First-principles data

CGa₃N₂PSi (Pm, #6); PBEsol; conduction-band effective mass: 0.25 m0
Al₅As₃P₂ (C2, #5), As-site Se (site 1 of 2), 16.7% Se-doped; r²SCAN; calculated largest gap near EF: 1.828 eV; calculated energy separation between the highest filled and lowest empty states: 0.000 eV
AsFeNi (P31m, #157), neutral Fe-site vacancy, 27-site supercell, all Δμ = 0 relative to the elemental phases; r²SCAN (remark: not the ground state); formation enthalpy: -0.6 eV
AlNiSc₂ (110) surface (P4/mmm, #123), slab thickness = 11.3 Å; r²SCAN; mean nearest-neighbour (NN) spacing: 2.701 Å; height difference between the highest and lowest nuclei in the film: 9.248 Å; separation of the closest pair of atoms: 2.518 Å
trirutile MgO₆Ta₂, Ta-site Sn, 1 of 8 replaced; r²SCAN; ΔE_sub: 6.8 eV
L12 TiPt3 (Pm-3m), Zn substituting for Ti, 1 in 8; vdW-DF3-opt2 (remark: doubtful); electronic DOS in a window of about ±0.4 eV centered on the Fermi energy: 0.457 states/eV per atom
Ga4N2AsSb (P-4m2), neutral Ga-on-As antisite, 32-atom cell; PBEsol (remark: doubtful); electronic DOS in a window of about ±0.4 eV centered on the Fermi energy: 0.256 states/eV per atom
Ga₂SnSrZn (100) surface (Imm2, #44), slab thickness = 8.9 Å; PBEsol (remark: doubtful); electronic DOS in a window of about ±0.2 eV centered on the Fermi energy: 0.353 states/eV per atom